Calculated properties

r²SCAN run on AsBaGeIr2 [I4mm, #107] finished: elastic constant (C11) = 193 GPa, elastic constant (C12) = 70.1 GPa, elastic constant (C13) = 54.8 GPa, elastic constant (C33) = 99.3 GPa, elastic constant (C44) = 33.2 GPa, elastic constant (C66) = 88.2 GPa